DFT results

a fit to the RPA's screening (on r²SCAN's bands) gives tetragonal Cs2LiVO4 (I-4) a range-separation parameter of the model dielectric function of 1.33 Å⁻¹.
a fit to the RPA's screening (on r²SCAN's bands) predicts that rhombohedral Ru3IrHgSb9Te3 (R3) has a range-separation parameter of the model dielectric function of 1.30 Å⁻¹.
a fit to the RPA's screening (on r²SCAN's bands) gives NaMgCl3 (Pnma) a range-separation parameter of the model dielectric function of 1.29 Å⁻¹.
a fit to the RPA's screening (on r²SCAN's bands) predicts that PaO2Br (Cmcm) has a range-separation parameter of the model dielectric function of 1.25 Å⁻¹.
a fit to the RPA's screening (on r²SCAN's bands) predicts that LiNbO2 (P63/mmc) has a range-separation parameter of the model dielectric function of 1.44 Å⁻¹.
a fit to the RPA's screening (on r²SCAN's bands) gives monoclinic Tl2AgAl3Si3O12 (Cc) a range-separation parameter of the model dielectric function of 1.24 Å⁻¹.
a fit to the RPA's screening (on r²SCAN's bands) gives trigonal SrMg5P4 (P-3m1) a range-separation parameter of the model dielectric function of 1.18 Å⁻¹.
a fit to the RPA's screening (on r²SCAN's bands) gives orthorhombic Li2CaH4 (Pnma) a range-separation parameter of the model dielectric function of 1.19 Å⁻¹.